## GaInZnO4 in R3m, beryllium substitutional on gallium, ordered approximant, net defect charge -1 e
PBEsol results
remark: its small supercell probably lowers the symmetry
distance from Be to O (the 5th nearest O): 3.10 Å
stretching force constant between Be and O (the 5th nearest O): -0.8 eV/Å²